Calculated properties

crystal; case; method; remark; result
5-layer stack of BN in Ab Bc Ca Bc Cb stacking; stacking sequence read from the bottom up, capital letters denote anions; HSE06 on r²SCAN+rVV10 geometries; not checked against measurements; "conduction band minimum at M relative to the top vacuum level -1.002 eV; wavefunction weight on layer 1 from the bottom at the conduction band edge Ec 7 %; wavefunction weight on layer 2 from the bottom at the conduction band edge Ec 19 %; wavefunction weight on layer 3 from the bottom at the conduction band edge Ec 47 %; wavefunction weight on layer 4 from the bottom at the conduction band edge Ec 21 %; wavefunction weight on layer 5 from the bottom at the conduction band edge Ec 6 %"
a 5-layer stack of MoS2 in AbA BcB CbC BcB AbA stacking; sites lettered from the bottom, anions in capitals; r²SCAN+rVV10; not checked against measurements; "EC(K) − E_vac,top -4.383 eV; wavefunction weight on layer 1 from the bottom at the conduction band edge Ec 50 %; wavefunction weight on layer 2 from the bottom at the conduction band edge Ec 0.00 %; wavefunction weight on layer 3 from the bottom at the conduction band edge Ec 0.00 %; wavefunction weight on layer 4 from the bottom at the conduction band edge Ec 0.00 %; wavefunction weight on layer 5 from the bottom at the conduction band edge Ec 50 %"
5-layer stack of WSe2 in AbA CaC AbA BcB CbC stacking; stacking sequence read from the bottom up, capital letters denote anions; HSE06 on r²SCAN+rVV10 geometries; not checked against measurements; "E_CBM at wave vector 0.53 × ΓK w.r.t. the vacuum above the top surface -3.646 eV; wavefunction weight on layer 1 from the bottom at the conduction band edge Ec 12 %; wavefunction weight on layer 2 from the bottom at the conduction band edge Ec 36 %; wavefunction weight on layer 3 from the bottom at the conduction band edge Ec 30 %; wavefunction weight on layer 4 from the bottom at the conduction band edge Ec 16 %; wavefunction weight on layer 5 from the bottom at the conduction band edge Ec 6 %"
a 5-layer stack of WS2 in AbA CaC BcB CaC AbA stacking; sites lettered from the bottom, anions in capitals; HSE06 on r²SCAN+rVV10 geometries; not checked against measurements; "EC(K) − E_vac,top -3.901 eV; wavefunction weight on layer 1 from the bottom at the conduction band edge Ec 0.00 %; wavefunction weight on layer 2 from the bottom at the conduction band edge Ec 0.00 %; wavefunction weight on layer 3 from the bottom at the conduction band edge Ec 100 %; wavefunction weight on layer 4 from the bottom at the conduction band edge Ec 0.00 %; wavefunction weight on layer 5 from the bottom at the conduction band edge Ec 0.00 %"